Within r2SCAN+rVV10, La3BiS6 (R-3) is found to have a magnetization M of 0.0 μB per atom.
Ti2SnO6 (P-31m) was studied in HSE06 hybrid DFT, where its magnetization M equals 0.0 μB per atom.
LiIr2SnGe2 (P63/mmc) was studied in GGA-PBEsol, where its magnetization M equals 0.0 μB per atom.
Within r2SCAN meta-GGA, GdCuO2 (I41/amd) is found to have a magnetization M of 0.0 μB per atom.